Formula, Symmetry, Case, Functional, Remark, Result
molybdenum, Im-3m, "ordered Ga-for-Mo substitution (1 per 16 Mo sites), neutral Mo15Ga cell of symmetry Pm-3m, in tension along [100], other stresses relaxed", r2SCAN, -, true tensile stress (at 15% tensile strain) 25.3 GPa; true tensile stress (at 17.5% tensile strain) 22.6 GPa
"O vacancy next to 2 substitutional N on 2 neighboring O sites, near the interface of amorphous HfO2 on amorphous SiO2", -, 0.3 Å into the amorphous HfO2 from interface 1, HSE06, one site in one model; a metastable level; includes a wider rearrangement of the stack; this method missed its lab check, transition level above valence band of amorphous HfO2 (+1/0) 1.30 eV; transition level above valence band of amorphous HfO2 (0/-1) 5.29 eV; transition level above valence band of amorphous HfO2 (-1/-2) 4.07 eV
interstitial O near the interface of amorphous HfO2 on amorphous Al2O3, -, "0.9 Å into the amorphous Al2O3 from interface 2, bonded to 2 O at charge +2, bonded to 2 Al + 2 Hf at charge -2", HISS, one site in one model; includes a wider rearrangement of the stack; the defect moves or rebonds away from this site; not converged with the cell's size; the same calculation in HSE06 missed its lab check, effective correlation energy U (charge -1) -0.71 eV
Zn diffusion along the coincidence interface of Cu(111) with Ti(0001), -, "matched at 4:3 surface cells, rotated by 30°, Ti strained by -0.6% and -0.6%", PBEsol, the same calculation in r2SCAN missed its lab check; an idealized interface; may depend on the cell's width, "activation energy in the easiest direction minus the bulk's -0.50 eV; activation energy in the easiest direction minus the bulk's, plus the segregation energy -0.53 eV"
rhodium metal, Fm-3m, "kink in a ledge lying along [011] on the (100) surface plane, unreconstructed, from the vicinal (29 -5 3) surface with kinks 10.7 Å apart and terraces 9.7 Å wide", PBEsol, -, "lowering of the kink energy by relaxation 56 meV; number of missing neighbours per kink (within 3.20 Å, beyond the straight step's) 1"
regular silicon-silicon bond near the interface of SiO2 on Si0.75Ge0.25(001) biaxially strained to match silicon, -, "1.5 Å into the Si0.75Ge0.25 from interface 1, total charge 0, reaction: Si-Si + HF → Si-F + H-Si", HISS, one path at one site in one model; not checked against measurements, reaction energy (final less initial state) -1.79 eV
otherwise H-covered Si(110), -, "reaction SiHCl3(g) → SiHCl2* + Cl* (dissociative adsorption) at two top atoms that face each other across a trough (bare Si and bare Si), 1.25 nm² cell", transition-state theory on rev-vdW-DF2//r2SCAN+rVV10, r2SCAN+rVV10 missed its lab check on barriers, "log10 of the rate of crossing the barrier in s⁻¹ (from the gas at 1 Torr, per free site, 400 °C) 2.0; log10 of the rate of crossing the barrier in s⁻¹ (from the gas at 1 Torr, per free site, 600 °C) 1.9; log10 of the rate of crossing the barrier in s⁻¹ (from the gas at 1 Torr, per free site, 800 °C) 1.9; log10 of the rate of crossing the barrier in s⁻¹ (from the gas at 1 Torr, per free site, 1000 °C) 1.9; log10 of the rate constant of crossing the barrier in s⁻¹ (from the adsorbed state, 400 °C) 11.0; log10 of the rate constant of crossing the barrier in s⁻¹ (from the adsorbed state, 600 °C) 11.2"
wurtzite AlN, P63mc, "B on Al's site next to Ca on Al's site, in its lowest form at each charge", HSE06, not checked against measurements, transition level above the valence band top at a hydrostatic volume change of -1.5% (0/-1) 1.509 eV; transition level above the valence band top at a hydrostatic volume change of +1.5% (0/-1) 1.589 eV; transition level above the valence band top at +2% biaxial strain in the (001) plane (0/-1) 1.347 eV; transition level above the valence band top at -1% strain under uniaxial stress along [100] in the most favourable orientation (0/-1) 1.581 eV; transition level above the valence band top at +1% strain under uniaxial stress along [100] in the most favourable orientation (0/-1) 1.511 eV
a shorted capacitor of polar (Pca21) HfO2 (001) between Mo(110) electrodes, -, "8 cation planes thick, bcc Mo strained to fit the film, abrupt single-domain model, polarization counted from cubic fluorite, with 1/2 O removed for each outermost cation at its top interface, polarized away from the top interface", LDA on r2SCAN+rVV10 geometries, not checked against measurements, shift of the top interface's electron barrier from the stoichiometric interface's -0.21 eV
zinc-blende GaP, F-43m, "Ag on Ga's site, net spin 1 μB at charge -1 and 0 μB at charge -2", r2SCAN, such energies were too low in their lab check, vertical emission energy if radiative (electron capture at charge -1) 1.05 eV; vertical photoionization energy (electron release from charge -2) 1.26 eV; vertical emission energy if radiative (hole capture at charge -2) 0.59 eV; vertical photoionization energy (hole release from charge -1) 0.80 eV
tungsten carbide, P-6m2, Sc-on-W substitution, PBEsol on r2SCAN geometries, not checked against measurements; may not be converged with the cell's size, solution energy (against bulk Sc and bulk W) 1.78 eV
monolayer GaSe-type AlS on a polar monolayer of α-In2Se3-type Ga2S3, -, "1×1 on 1×1 cells, the polar layer strained to fit, the polar layer's dipole away from GaSe-type AlS, which lies on its sixfold side", r2SCAN+rVV10, not checked against measurements, valence band offset (GaSe-type AlS's edge minus the polar layer's) 0.695 eV; valence band edge of GaSe-type AlS relative to the vacuum below the polar layer -4.782 eV; conduction band offset (GaSe-type AlS's edge minus the polar layer's) 0.912 eV; conduction band edge of GaSe-type AlS relative to the vacuum below the polar layer -2.424 eV
product adduct in the gas-phase ligand-exchange reaction of VCl4 with BH3 to give VHCl3 and BH2Cl, -, doublet, PBE0-D3(BJ)//ωB97X-D3(BJ), not checked against measurements, enthalpy at 298 K relative to the separated reactants -78.1 kJ/mol
Sn at the Cu(111)/W(110) coincidence interface, -, "most stable site, one solute atom per 1.11 nm², matched at 10:8 surface cells, rotated by 5.3°, W strained by -0.3% and -2.3%", r2SCAN, "an idealized interface, with no sites tried inside the W", shortest Sn-Cu distance from the solute 2.56 Å; shortest Sn-W distance from the solute 2.78 Å; Bader charge of the Sn solute 0.20 e; Voronoi volume of the Sn solute 13.7 Å³
polar o-ZrO2 with 12.5% of the cations replaced by Ce, -, "(001) film at +2% biaxial strain, one quasi-random Zr28Ce4O64 cell, uniform polarization reversal with oxygen crossing the cation planes, through Pbcm", r2SCAN+rVV10, -, volume per cation site (at the transition state) 34.58 Å³; theoretical band gap (at the transition state) 1.93 eV
wurtzite AlN with Ca on 8.33% of the cation sites and Hf on 8.33% of the cation sites, -, "(0001) film at +1% biaxial strain, one quasi-random Al40Ca4Hf4N48 cell, uniform polarization reversal through the layered hexagonal structure", r2SCAN, not checked against measurements, "switching barrier 304.3 meV per formula unit; energy of the reversed state relative to the start, with the dopants left in place 14.3 meV per formula unit; spontaneous polarization (half the charge switched along c) 117.2 μC/cm²"